Calculated properties

Q: What does hybrid DFT (HSE06) give for Sr2PdO3 in Immm, no. 71?
A: The HSE06 conduction-band complexity factor is 8.5, the HSE06 electron effective mass along the lightest direction is 0.18 mₑ, the HSE06 electron effective mass along the heaviest direction is 14.36 mₑ, the min[E_CB2(k) − E_CB1(k)] for k near the CBM (HSE06) is 2.63 eV, the assured Fermi surface complexity factor for electrons from HSE06 is 6.1 and the assured electron density-of-states effective mass (HSE06) is 1.65 mₑ.

Task: estimate the r2SCAN, for the best-conducting or the mean polarisation result for Mg3Zr12N16 in R-3m.
Answer: energy of the lowest-lying plasmon mode for the most conducting or the mean polarization 1.92 eV

Task: estimate the HSE06, with r2SCAN's spin-orbit correction result for BiMgSeI3 in P3m1, no. 156 (wavelength: 530, thickness: 500, diameter: 5, bias: 0, gap: HSE06, bands: semilocal).
Answer: theoretical band gap energy E_g of the photodiode material 1.21 eV

Q: What does DFT (r2SCAN) give for MgNi in Fd-3m, no. 227 (remark: the magnetic order is undecided)?
A: The net magnetization is 0.00 μB per atom.